Calculated properties

r2SCAN meta-GGA predicts that the V-Zn compound VZn₃ (space group P4/mmm) has a plasma frequency of 3.26 eV, a rms Fermi velocity of 3.78 ×10⁵ m/s, a resistivity times mean free path of 18.8 ×10⁻¹⁶ Ω m², a lowest plasma frequency of 2.78 eV, a highest plasma frequency of 4.06 eV and a resistivity times mean free path along best axis of 12.1 ×10⁻¹⁶ Ω m².
r2SCAN+rVV10 gives monoclinic K₂TeCl₆ an energy of formation of -1.52 eV per atom.
r2SCAN meta-GGA predicts that lanthanum technetium silicide (LaTcSi) (space group P4/nmm) has a field gradient Vzz (La) of -4.23 ×10²¹ V/m², a field gradient's asymmetry (La) of 0.00, a quadrupole coupling size (La) of 21.1 MHz, a highest NQR line (La) of 4.52 MHz, a field gradient Vzz (Tc) of 15.6 ×10²¹ V/m² and a field gradient's asymmetry (Tc) of 0.00.
r2SCAN meta-GGA predicts that the Y-Rh-Pd compound Y₆RhPd₂ (space group Immm) has an electrons per atom (filled shells, Y 4d) of 2.0, a band centre from the Fermi level (filled shells, Y 4d) of -1.59 eV, an electrons per atom (filled shells, Rh 4d) of 8.4, a band centre from the Fermi level (filled shells, Rh 4d) of -2.28 eV, an electrons per atom (filled shells, Pd 4d) of 9.3 and a band centre from the Fermi level (filled shells, Pd 4d) of -3.66 eV.
r2SCAN+rVV10 predicts that C14H14MoO6 (space group P-1) has a field gradient Vzz (Mo) of 7.99 ×10²¹ V/m², a field gradient's asymmetry (Mo) of 1, a quadrupole coupling size (Mo) of 4.25 MHz and a highest NQR line (Mo) of 1.12 MHz.
r2SCAN meta-GGA gives the Zr-Cu-Ga compound Zr₃Cu₆Ga₅ (space group Immm) an electrons per atom (filled shells, Ga 4p) of 2.7 and a band centre from the Fermi level (filled shells, Ga 4p) of -3.09 eV.
r2SCAN+rVV10 predicts that Tl3AgNp2S6 (space group C2/m) has an electron density of states mass of 12 m_e, an effective density of conduction states at 300 K of 1e+21 per cm³, a distance to the next conduction band of its spin of 0.01 eV, a hole mass of 0.96 m_e, a hole density of states mass of 1.5 m_e and an effective density of valence states at 300 K of 4.8e+19 per cm³.
r2SCAN+rVV10 gives elpasolite Cs₂AgScBr₆ a highest NQR line (Br) of 66.4 MHz.
r2SCAN meta-GGA gives B2 NiGa an electrons per atom (filled shells, Ni 3d) of 8.9, a band centre from the Fermi level (filled shells, Ni 3d) of -2.21 eV, an electrons per atom (filled shells, Ga 4s) of 1.1, a band centre from the Fermi level (filled shells, Ga 4s) of -7.91 eV, an electrons per atom (filled shells, Ga 4p) of 2.4 and a band centre from the Fermi level (filled shells, Ga 4p) of -4.82 eV.
r2SCAN meta-GGA predicts that Sr3Ca7Pd4 (space group C2/m) has a states at the Fermi level per eV per atom of its element (Sr 4d) of 0.55, a states at the Fermi level per eV per atom of its element (Ca 3d) of 0.51 and a states at the Fermi level per eV per atom of its element (Pd 4d) of 0.094.
r2SCAN meta-GGA predicts that Ti6NbIn (space group Pm-3) has a states at the Fermi level of 1.09 per eV per atom.
r2SCAN meta-GGA gives aluminum hydride (AlH₃) (space group Fd3̄m) an electrons per atom (filled shells, Al 3p) of 1.6, a band centre from the valence band top (filled shells, Al 3p) of -3.68 eV, an electrons per atom (filled shells, H 1s) of 1.2 and a band centre from the valence band top (filled shells, H 1s) of -3.26 eV.